Mg3UN4 [P2/c] / r2SCAN / formation energy -1.3 eV/atom
monoclinic Mg₂HgTe₃ [Cc] / G0W0 with spin-orbit coupling / calculated band gap 2.2 eV